{"compound": "reaction Mo(CH2CHCH2)Cp(CO)2* → MoCp(CO)2* + CH2CHCH2* on Mo(321)", "method": "harmonic transition-state theory on optB88-vdW//rev-vdW-DF2", "remark": "the same calculation in rev-vdW-DF2 missed its lab check on barriers; an adsorbate's ring lies on the surface, and has nearly left its metal; DFT didn't follow the whole path", "log10 k_fwd (s⁻¹) at 200 °C": 7.2, "log10 k_fwd (s⁻¹) at 300 °C": 8.2, "log10 k_fwd (s⁻¹) at 400 °C": 8.9}
{"compound": "reaction Ir(C2H4)2(Cp)* + H* → Ir(C2H4)2* + CpH* on Ir(100)", "method": "harmonic transition-state theory on rev-vdW-DF2", "remark": "this method missed its lab check on barriers; only an estimate, as no saddle converged", "log10 of the forward rate constant in site⁻¹ s⁻¹ at 200 °C and unit coverages": 7.9, "log10 of the forward rate constant in site⁻¹ s⁻¹ at 300 °C and unit coverages": 8.6, "log10 of the forward rate constant in site⁻¹ s⁻¹ at 400 °C and unit coverages": 9.1}
{"compound": "the reaction AlCl* → Al* + Cl* on Rh(100)", "method": "harmonic transition-state theory on r2SCAN+rVV10//rev-vdW-DF2", "remark": "the same calculation in rev-vdW-DF2 missed its lab check on barriers", "log10 k_fwd (s⁻¹) at 200 °C": 4.3, "log10 k_fwd (s⁻¹) at 300 °C": 5.7, "log10 k_fwd (s⁻¹) at 400 °C": 6.6, "common logarithm of the rate constant of the back reaction in s⁻¹ per site, at 300 °C and unit coverages": 6.2, "log₁₀ of the surface reaction probability per collision from the gas phase at 300 °C": 0.0}
{"compound": "reaction Ru(acac)2(CO)2* + O* → Ru(acac)(CO)2* + CH3C(O)2CHC(CH3)O* on Ru(10-15) precovered with 5.9 O per nm²", "system": "1.69 nm² cell, acac: acetylacetonate", "method": "harmonic transition-state theory on rev-vdW-DF2", "remark": "this method missed its lab check on clean surfaces' barriers; the layer rearranges into a higher form than its reference, and a lower one may exist; the barrier may be too high, as the path starts above the reactants' lowest state; the saddle has no imaginary mode on a rigid slab; the search may have missed a lower arrangement of the layer; DFT didn't follow the whole path; may be too fast, as any rise to the separated fragments isn't counted", "log10 of the forward rate constant in site⁻¹ s⁻¹ at 200 °C and unit coverages": -11.5, "log10 of the forward rate constant in site⁻¹ s⁻¹ at 300 °C and unit coverages": -7.4, "log10 of the forward rate constant in site⁻¹ s⁻¹ at 400 °C and unit coverages": -4.6}